Au3LiZn2 in P4/mmm by DFT (r2SCAN) => atomic volume 15.3 A^3/atom
VZnGe in #129 by r2SCAN+D3(BJ)-ATM => atomic volume 14.7 A^3/atom
AgRh2Y3 in #123 by SOGGA => atomic volume 20.4 A^3/atom
Ti8Si5C in #82 by PET-OMat-S (machine-learned potential) => atomic volume 14.8 A^3/atom
RuCa4N4 in #2 by hybrid DFT (HSE06) => atomic volume 15.2 A^3/atom
TaPd2Al in Cmmm by DFT (PBEsol) => atomic volume 14.9 A^3/atom
CsSiH2 in #5 by r2SCAN+D4 => atomic volume 27.1 A^3/atom
IrSrGe3 in #42 by optB88-vdW => atomic volume 21.4 A^3/atom
ZnMg3O4 in #215, at 16 GPa by DFT (r2SCAN) => atomic volume 10.7 A^3/atom
BeZn2O3 in Imm2 by hybrid DFT (HSE06) => atomic volume 10.0 A^3/atom
Zn3Se2Te in P3m1 by Stillinger-Weber (force field) => atomic volume 24.7 A^3/atom
YHBrI in #160 by DFT (LDA) => atomic volume 22.6 A^3/atom